Relaxed structures from a DFT study of N on P's site at the In core of the 90° Shockley partial in InP (F-43m)

They can include metastable forms and reference structures, such as a clean host or a free molecule. Learned potentials proposed many of the starting structures, and made any amorphous part.

The defect in the dipole's cell (In288NP287, charge +2), relaxed in r2SCAN:
576
Lattice="20.4103 -20.5032 0.021 22.9027 20.5032 -0.0398 0 0 16.707" pbc="T T T"
P 11.418 -10.665 0.019
P 21.139 -7.262 0.008
P 28.307 -7.269 0.005
In 8.966 -6.36 0.013
In 23.549 -6.4 0.004
In 30.703 -6.425 0.027
P 30.781 -3.861 0.011
P 37.694 -3.925 -0.004
P 8.884 -3.783 0.006
P 23.694 -3.839 0.002
In 3.968 -2.991 0.001
In 18.932 -2.985 0.003
In 26.102 -2.963 -0.007
P 3.59 -0.44 0.016
In 8.203 0.5 0.037
P 36.884 2.942 -0.012
P 22.053 2.988 -0.01
In 24.477 3.863 -0.012
P 17.427 6.437 0.01
P 24.595 6.419 -0.006
P 31.883 6.361 0.036
In 12.668 7.289 -0.01
In 19.823 7.279 -0.003
In 27.017 7.266 -0.002
In 34.307 7.251 -0.01
P 12.654 9.816 -0.007
P 19.836 9.829 0.004
P 27.056 9.831 -0.009
In 15.052 10.639 0.037
In 22.233 10.691 -0.011
In 29.476 10.688 0.003
P 22.183 13.25 -0.018
P 29.453 13.26 -0.02
In 17.395 14.031 -0.005
In 24.587 14.101 -0.026
In 31.864 3.781 0.111
P 15.009 13.183 0.089
In 14.539 0.579 0.224
In 33.184 -3.083 0.289
P 33.932 -0.611 0.9
In 12.078 0.605 1.573
P 36.006 -0.624 1.737
P 12.755 -3.705 1.938
P 11.438 3.06 1.95
In 12.673 -6.295 2.032
P 30.045 -0.495 2.008
In 25.378 0.442 1.994
In 40.86 0.454 2.019
P 4.448 2.988 2.04
In 6.813 3.917 2.007
In 9.092 7.255 2.014
In 23.226 17.513 2.04
P 22.864 20.063 2.01
P 17.638 -17.5 2.08
In 20.048 -16.644 2.081
P 19.922 -14.091 2.086
P 27.102 -14.053 2.054
In 15.032 -13.26 2.094
In 22.327 -13.238 2.084
P 15.036 -10.677 2.092
P 22.291 -10.683 2.087
P 29.464 -10.704 2.068
In 31.862 -9.887 2.097
In 10.214 -9.766 2.111
In 17.466 -9.82 2.095
In 24.689 -9.821 2.088
P 31.846 -7.353 2.096
P 17.516 -7.252 2.102
P 24.723 -7.268 2.09
P 10.234 -7.174 2.099
In 19.946 -6.403 2.097
In 27.123 -6.424 2.09
P 27.226 -3.866 2.081
P 5.232 -3.816 2.097
P 20.096 -3.842 2.104
In 36.514 -3.137 2.099
In 22.524 -2.969 2.087
In 29.621 -3.037 2.096
In 7.65 -2.916 2.128
In 15.287 -2.928 2.069
P 15.906 -0.439 2.132
P 22.931 -0.427 2.061
In 4.796 0.443 2.107
In 18.28 0.436 2.113
P 18.467 2.992 2.068
P 25.697 2.99 2.064
In 35.547 3.724 2.076
In 28.155 3.823 2.072
In 20.872 3.856 2.077
In 13.802 3.954 2.061
P 35.51 6.322 2.065
P 20.997 6.411 2.086
P 28.239 6.391 2.08
P 13.848 6.484 2.088
In 30.673 7.237 2.128
In 16.252 7.275 2.102
In 23.401 7.279 2.083
P 16.25 9.817 2.12
P 23.435 9.839 2.08
P 30.705 9.822 2.091
In 18.641 10.668 2.095
In 25.846 10.695 2.078
P 18.588 13.22 2.093
P 25.814 13.26 2.066
In 20.974 14.089 2.073
In 28.229 14.121 2.072
P 20.841 16.646 2.051
In 34.227 -6.533 2.224
P 7.254 -0.37 2.208
P 33.033 2.887 2.249
P 34.166 -3.996 2.41
In 32.349 0.418 2.65
P 12.342 -0.432 3.91
P 39.571 -0.432 4.036
In 28.82 0.428 4.041
In 37.087 0.433 3.982
In 11.633 -2.897 4.1
P 3.54 -0.448 4.133
P 26.433 -0.443 4.136
In 1.134 0.439 4.126
P 14.924 2.978 4.131
P 36.859 2.977 4.144
P 7.9 3.104 4.123
In 39.299 3.848 4.124
In 10.282 3.954 4.084
P 10.273 6.486 4.119
P 24.439 16.648 4.132
In 19.639 17.531 4.126
P 21.254 -17.513 4.163
In 23.655 -16.655 4.157
P 16.281 -14.093 4.178
P 23.522 -14.105 4.168
In 18.704 -13.242 4.174
In 25.913 -13.245 4.165
P 11.421 -10.677 4.189
P 18.68 -10.681 4.179
P 25.864 -10.7 4.172
In 28.264 -9.882 4.162
In 13.833 -9.762 4.172
In 21.096 -9.829 4.179
P 21.14 -7.27 4.182
P 28.255 -7.341 4.174
P 13.858 -7.172 4.156
In 30.662 -6.587 4.19
In 16.312 -6.363 4.188
In 23.548 -6.406 4.179
In 9.025 -6.248 4.187
P 30.64 -4.066 4.167
P 37.705 -3.898 4.201
P 16.429 -3.797 4.201
P 23.683 -3.849 4.175
P 9.061 -3.635 4.186
In 3.936 -2.993 4.17
In 18.899 -2.963 4.187
In 26.091 -2.992 4.17
P 19.349 -0.429 4.245
In 14.737 0.41 4.219
In 21.784 0.439 4.183
P 29.348 2.948 4.185
P 22.064 2.99 4.161
In 17.314 3.842 4.17
In 24.489 3.854 4.153
P 17.411 6.396 4.186
P 24.609 6.417 4.164
P 31.877 6.352 4.24
In 34.308 7.236 4.159
In 12.668 7.303 4.174
In 19.808 7.255 4.176
In 27.029 7.276 4.164
P 12.648 9.837 4.178
P 19.83 9.809 4.178
P 27.077 9.847 4.161
In 15.057 10.625 4.215
In 22.225 10.678 4.169
In 29.498 10.724 4.17
P 22.176 13.236 4.16
P 29.508 13.309 4.152
In 17.397 14.05 4.187
In 24.576 14.091 4.151
In 8.377 0.588 4.347
In 31.845 3.772 4.331
P 15.029 13.162 4.266
In 32.926 -3.12 4.489
P 32.248 -0.632 5.128
In 10.845 0.604 5.665
P 30.169 -0.631 5.95
P 36.126 -0.496 6.129
In 40.812 0.44 6.13
P 5.198 -3.854 6.247
In 29.582 -3.126 6.241
In 7.603 -2.934 6.243
P 6.978 -0.443 6.246
P 4.399 2.986 6.241
P 11.432 3.052 6.176
In 6.764 3.899 6.232
In 13.823 3.872 6.226
In 28.114 3.852 6.246
P 13.843 6.422 6.244
P 35.559 6.41 6.249
In 9.076 7.285 6.218
In 25.842 10.676 6.249
P 25.8 13.237 6.237
In 20.971 14.094 6.244
In 28.212 14.092 6.232
P 20.832 16.654 6.219
In 23.218 17.521 6.215
P 22.842 20.072 6.162
P 17.619 -17.508 6.254
In 20.041 -16.655 6.255
P 19.916 -14.1 6.264
P 27.096 -14.063 6.268
In 22.325 -13.251 6.262
In 15.072 -13.209 6.267
P 22.288 -10.694 6.267
P 29.46 -10.679 6.262
P 15.048 -10.637 6.263
In 31.861 -9.867 6.29
In 10.214 -9.775 6.275
In 17.479 -9.808 6.265
In 24.689 -9.838 6.265
P 24.713 -7.285 6.268
P 31.848 -7.33 6.301
P 10.23 -7.184 6.269
P 17.525 -7.246 6.265
In 27.119 -6.468 6.272
In 19.952 -6.4 6.268
In 12.667 -6.3 6.271
P 27.193 -3.911 6.266
P 20.097 -3.842 6.268
P 12.733 -3.711 6.284
In 22.524 -2.975 6.265
In 36.508 -3.043 6.272
In 15.243 -2.916 6.311
P 22.929 -0.434 6.278
In 4.616 0.432 6.253
In 18.12 0.437 6.325
In 25.343 0.458 6.254
P 18.476 2.98 6.264
P 25.668 3.003 6.258
In 20.885 3.842 6.256
In 35.641 3.848 6.274
P 20.997 6.401 6.262
P 28.225 6.412 6.262
In 16.238 7.256 6.275
In 23.401 7.265 6.253
In 30.658 7.26 6.304
P 16.244 9.802 6.3
P 23.432 9.825 6.255
P 30.698 9.835 6.265
In 18.638 10.653 6.266
P 18.593 13.203 6.265
In 34.239 -6.521 6.369
P 15.656 -0.38 6.443
P 33.22 2.944 6.428
P 34.192 -3.979 6.485
In 33.844 0.467 6.818
P 10.564 -0.419 8.042
In 29.122 0.436 8.192
In 37.362 0.408 8.164
P 37.694 -3.924 8.35
P 8.856 -3.819 8.34
In 3.951 -3.003 8.337
In 26.103 -2.966 8.344
In 11.268 -2.89 8.271
P 3.494 -0.462 8.349
P 26.634 -0.436 8.263
P 39.751 -0.449 8.269
In 1.075 0.432 8.325
In 8.18 0.43 8.284
In 21.739 0.441 8.35
P 36.885 2.941 8.341
P 7.954 2.989 8.301
P 29.384 2.977 8.31
P 14.993 3.106 8.341
In 10.3 3.929 8.284
In 24.467 3.86 8.349
In 39.299 3.859 8.315
P 10.268 6.459 8.305
In 12.671 7.27 8.326
In 34.306 7.252 8.342
P 12.654 9.805 8.341
P 27.049 9.821 8.345
In 22.234 10.689 8.343
P 22.177 13.247 8.335
P 29.438 13.24 8.329
In 17.394 14.032 8.349
In 24.58 14.094 8.324
P 24.445 16.652 8.304
In 19.639 17.497 8.316
P 21.245 -17.515 8.351
In 23.644 -16.651 8.355
P 16.284 -14.084 8.356
P 23.528 -14.098 8.356
In 18.706 -13.234 8.354
In 25.914 -13.214 8.352
P 11.417 -10.664 8.371
P 18.679 -10.674 8.356
P 25.887 -10.668 8.358
In 13.836 -9.777 8.361
In 21.094 -9.823 8.353
In 28.295 -9.846 8.365
P 21.14 -7.263 8.357
P 28.312 -7.288 8.365
P 13.879 -7.196 8.354
In 8.949 -6.382 8.355
In 16.33 -6.39 8.36
In 23.55 -6.401 8.355
In 30.704 -6.43 8.379
P 30.782 -3.865 8.364
P 16.47 -3.833 8.364
P 23.694 -3.84 8.352
In 18.922 -2.983 8.365
P 19.321 -0.443 8.385
P 22.041 2.989 8.362
In 17.373 3.905 8.356
P 17.437 6.445 8.364
P 24.59 6.415 8.351
P 31.882 6.361 8.389
In 19.831 7.283 8.352
In 27.012 7.259 8.353
P 19.839 9.832 8.358
In 15.049 10.639 8.387
In 29.469 10.673 8.356
P 15.008 13.184 8.443
In 31.863 3.781 8.463
In 33.185 -3.085 8.642
In 14.552 0.596 8.568
P 33.934 -0.613 9.252
In 12.038 0.682 9.792
P 36.008 -0.626 10.091
P 12.713 -3.634 10.342
In 25.38 0.441 10.348
P 17.633 -17.502 10.435
In 20.042 -16.644 10.436
P 19.919 -14.092 10.44
P 27.109 -14.079 10.438
In 15.03 -13.26 10.446
In 22.322 -13.237 10.437
P 15.036 -10.678 10.445
P 22.29 -10.683 10.44
In 31.861 -9.894 10.443
In 17.466 -9.823 10.447
In 24.689 -9.822 10.44
P 31.845 -7.36 10.449
P 24.724 -7.269 10.441
P 10.233 -7.173 10.444
In 19.947 -6.407 10.448
In 27.124 -6.426 10.439
In 12.658 -6.247 10.411
P 27.228 -3.869 10.431
P 5.2 -3.845 10.443
In 22.525 -2.971 10.438
In 29.623 -3.038 10.447
In 15.266 -2.934 10.433
P 7.13 -0.461 10.421
P 30.048 -0.497 10.359
P 22.935 -0.43 10.42
In 4.671 0.432 10.407
In 40.848 0.451 10.385
P 4.449 2.986 10.427
P 25.697 2.989 10.419
P 11.433 3.092 10.412
In 35.546 3.724 10.428
In 28.155 3.822 10.426
In 6.826 3.89 10.384
In 13.801 3.981 10.392
P 35.509 6.322 10.418
P 20.988 6.404 10.446
P 28.239 6.39 10.434
P 13.844 6.503 10.441
In 9.104 7.228 10.423
In 16.252 7.281 10.449
In 23.393 7.27 10.441
P 23.427 9.83 10.436
P 30.706 9.821 10.445
In 18.64 10.668 10.448
In 25.838 10.682 10.432
P 18.586 13.219 10.448
P 25.799 13.245 10.419
In 20.971 14.087 10.427
In 28.213 14.094 10.419
P 20.837 16.643 10.406
In 23.222 17.509 10.393
P 22.848 20.058 10.388
P 29.467 -10.727 10.454
In 10.216 -9.767 10.463
P 17.518 -7.256 10.456
P 20.099 -3.847 10.456
In 36.514 -3.14 10.454
In 7.628 -3.008 10.463
P 15.826 -0.435 10.534
In 18.225 0.435 10.502
P 18.445 2.988 10.474
In 20.859 3.849 10.456
In 30.674 7.236 10.482
P 16.248 9.82 10.471
In 34.226 -6.537 10.578
P 33.034 2.887 10.601
P 34.166 -3.999 10.764
In 32.351 0.418 11.002
P 12.003 -0.225 12.335
In 37.083 0.431 12.34
P 39.567 -0.435 12.402
In 28.826 0.428 12.392
P 21.244 -17.518 12.522
In 23.635 -16.65 12.519
P 16.278 -14.098 12.528
P 23.514 -14.103 12.527
In 18.699 -13.244 12.527
In 25.902 -13.243 12.524
P 11.421 -10.675 12.544
P 18.679 -10.685 12.53
P 25.86 -10.698 12.528
In 28.258 -9.874 12.523
In 13.832 -9.762 12.523
In 21.093 -9.83 12.529
P 21.142 -7.273 12.531
P 28.252 -7.335 12.53
P 13.861 -7.169 12.505
In 30.662 -6.588 12.542
In 16.318 -6.369 12.541
In 23.548 -6.405 12.527
In 9.024 -6.278 12.536
P 30.64 -4.067 12.521
P 23.687 -3.85 12.524
P 9.046 -3.659 12.529
In 3.934 -3.009 12.524
In 18.905 -2.973 12.539
In 26.093 -2.99 12.518
In 11.573 -2.797 12.5
P 3.552 -0.457 12.509
P 26.441 -0.443 12.486
In 1.134 0.434 12.497
In 21.777 0.434 12.537
In 7.833 0.657 12.518
P 29.352 2.948 12.537
P 14.803 3.002 12.527
P 22.066 2.984 12.526
P 36.855 2.975 12.498
P 8.039 3.13 12.539
In 39.294 3.845 12.476
In 24.49 3.851 12.511
P 10.296 6.395 12.534
P 17.387 6.387 12.541
P 24.607 6.414 12.52
In 19.791 7.245 12.533
In 34.309 7.237 12.513
In 12.659 7.314 12.53
In 27.028 7.273 12.519
P 12.64 9.841 12.533
P 19.82 9.8 12.533
P 27.074 9.844 12.516
In 22.217 10.671 12.525
In 29.496 10.718 12.524
P 22.171 13.23 12.515
P 29.5 13.304 12.505
In 17.394 14.046 12.542
In 24.572 14.084 12.506
P 24.436 16.643 12.487
In 19.637 17.527 12.483
P 37.704 -3.902 12.556
P 16.434 -3.804 12.551
P 19.34 -0.438 12.602
In 14.58 0.442 12.561
In 17.237 3.834 12.556
P 31.878 6.354 12.594
In 15.055 10.619 12.569
P 15.026 13.156 12.621
In 31.847 3.773 12.684
In 10.51 3.853 12.682
In 32.926 -3.121 12.843
P 32.249 -0.632 13.481
P 30.171 -0.63 14.303
P 36.122 -0.498 14.485
In 40.819 0.439 14.491
In 11.409 0.99 14.484
P 22.854 20.069 14.534
P 17.612 -17.511 14.607
In 20.03 -16.656 14.61
P 19.907 -14.101 14.618
P 27.104 -14.06 14.615
In 15.072 -13.216 14.617
In 22.312 -13.246 14.617
P 22.281 -10.691 14.62
P 29.458 -10.676 14.616
P 15.052 -10.647 14.607
In 31.859 -9.862 14.648
In 10.216 -9.773 14.633
In 17.481 -9.814 14.617
In 24.678 -9.828 14.614
P 17.532 -7.254 14.615
P 24.709 -7.277 14.62
P 10.232 -7.178 14.628
In 27.112 -6.454 14.622
In 19.958 -6.406 14.619
In 12.668 -6.299 14.613
P 20.106 -3.851 14.617
P 27.191 -3.901 14.619
P 5.207 -3.844 14.608
P 12.745 -3.697 14.607
In 29.583 -3.124 14.594
In 7.631 -2.995 14.592
In 22.531 -2.98 14.616
In 36.506 -3.045 14.627
P 7.124 -0.451 14.632
P 22.943 -0.441 14.62
In 4.672 0.431 14.606
In 25.352 0.457 14.602
P 4.412 2.982 14.587
P 18.451 2.973 14.614
P 25.679 3.001 14.609
N 11.468 3.143 14.57
In 20.868 3.839 14.607
In 35.639 3.848 14.628
In 6.764 3.906 14.62
In 13.604 3.859 14.608
In 28.121 3.853 14.598
P 13.795 6.404 14.606
P 20.99 6.398 14.615
P 28.229 6.414 14.615
P 35.558 6.409 14.603
In 16.211 7.225 14.633
In 9.088 7.293 14.585
In 23.397 7.264 14.606
P 23.431 9.825 14.609
P 30.7 9.84 14.62
In 18.624 10.638 14.621
In 25.843 10.678 14.604
P 18.588 13.192 14.62
P 25.804 13.243 14.592
In 20.967 14.088 14.6
In 28.219 14.095 14.589
P 20.833 16.65 14.574
In 23.22 17.517 14.573
P 31.846 -7.327 14.656
In 34.239 -6.522 14.723
In 15.259 -2.91 14.655
In 18.082 0.431 14.66
In 30.661 7.263 14.658
P 16.228 9.777 14.655
P 34.19 -3.981 14.84
P 15.595 -0.364 14.756
P 33.219 2.944 14.783
In 33.842 0.468 15.173
In 10.457 3.868 16.443
P 10.583 -0.379 16.452
In 29.123 0.436 16.547
In 37.36 0.409 16.517
In 11.315 -2.909 16.601
P 39.748 -0.451 16.622
P 26.635 -0.434 16.618
P 8.044 3.041 16.628
P 10.295 6.409 16.628
P 21.243 -17.52 16.695
In 23.634 -16.653 16.703
P 16.283 -14.084 16.71
P 23.523 -14.098 16.7
In 18.703 -13.234 16.71
In 25.902 -13.199 16.692
P 18.677 -10.673 16.711
P 25.88 -10.654 16.701
In 13.842 -9.793 16.704
In 21.092 -9.822 16.71
In 28.283 -9.82 16.705
P 13.891 -7.216 16.68
In 16.336 -6.393 16.705
P 16.482 -3.835 16.704
P 19.338 -0.448 16.695
In 1.138 0.431 16.674
In 21.751 0.44 16.682
P 29.386 2.977 16.665
P 14.919 3.101 16.658
In 17.317 3.899 16.685
In 39.297 3.859 16.671
P 24.46 16.662 16.66
In 19.639 17.496 16.669
